DFT results

FeBiTe [#14], constrained to the FeSbTe lattice by r2SCAN meta-GGA (remark: doubtful) -> electron effective mass m* 2.17 m_e
ZnPbTi₄N₂ [#187], -0.8% (0001) biaxial strain by CHGNet 0.3.0 (machine-learned potential) -> strain energy E_s 1.247 meV per atom, mean in-plane normal stress in the tension-positive convention -1.699 GPa
LiCaCl3 [Cmc21] by r²SCAN+D3(BJ) (remark: doubtful) -> hole effective mass m_h* harmonically averaged over directions 2.498 m_e
Zn₃FeS₄ [#121] by TM (remark: doubtful: it includes the strain energy of another functional's geometry) -> formation energy per atom -0.6 eV atom⁻¹
BaSb₃ [#14], under 6 GPa by r2SCAN meta-GGA -> volume 30 Å³ per atom
LaPtAlO₆ [#149] by MACE-MPA-0 (machine-learned potential) -> Voigt–Reuss–Hill shear modulus 46.41 GPa, Hill-averaged Young's modulus 124.4 GPa, elastic stiffness c11 212.7 GPa, elastic stiffness c12 117.5 GPa, elastic stiffness c13 90.13 GPa, elastic stiffness c33 167.7 GPa
ordered Mg₀.₂₅Cd₀.₂₅Zn₀.₂₅Hg₀.₂₅S [#25] by r2SCAN meta-GGA -> calculated energy band gap 1.5 eV
VFeAs₂ [#26], parallel spins by DFT (PBEsol) -> volume 14 Å³ per atom
Co₂WAl₂ [#139] by MVS -> electronic density of states near the Fermi level (within about 0.2 eV) 1.053 states/eV per atom, spin polarisation near the Fermi level -98.91 %, largest local magnetic moment (spin contribution) 1.609 Bohr magnetons
Ba₂SrCdTe₄ [#74], Imma atomic arrangement with 62% mixed pairs by PET-OMat-S (machine-learned potential) -> transverse elastic wave velocity in the polycrystal 1.523 km s⁻¹, elastic Debye temperature θ_D 149.6 K
K₂CdGe [#63], under 2 GPa by AM05 (remark: doubtful: the gap is so narrow that the bands may be crossed or inverted) -> calculated minimum vertical band gap 0.286 eV
C6H4N2O [P21/c], at 1 GPa by r²SCAN+D4 (remark: doubtful) -> hole effective mass m_h* harmonically averaged over directions 3.792 m_e
Pt₃Ni₃Mg₂ [#47], constrained to the Pt₃Ni₃Zn₂ lattice by PBEsol+DMFT -> largest long-lived d-shell local moment in the paramagnetic state 0.324 Bohr magnetons, highest instantaneous on-site magnetic moment of the d electrons 1.017 Bohr magnetons, m*/m_band 1.870
CrAs₂ [#187] by vdW-DF (remark: without LO-TO splitting) -> top zone-centre optical mode 295 1/cm
Zr₄Ti₂VBi [#38] by SOGGA11 -> electronic density of states near the Fermi level (within about 0.2 eV) 1.293 states/eV per atom
AlSn [#187] by DFT (PBEsol) -> formation energy per atom 0.1 eV atom⁻¹